Computed values

Crystal & Space group & Case & Functional & Remark & Result \\
\hline
WRuO4 & Cmmm & -3% (010) biaxial strain, out-of-plane dimension fixed & DFT (PBE) & - & average DOS within approximately ±0.2 eV of the Fermi level 0.428 states/eV per atom; half-trace of the in-plane stress tensor (compression negative) -23.98 GPa \\
NiAl2In & P2/m & (001) in-plane biaxial strain of -2.4% & DFT (PBE) & doubtful & average DOS within approximately ±0.2 eV of the Fermi level 0.294 states/eV per atom; elastic strain energy 7.376 meV per atom \\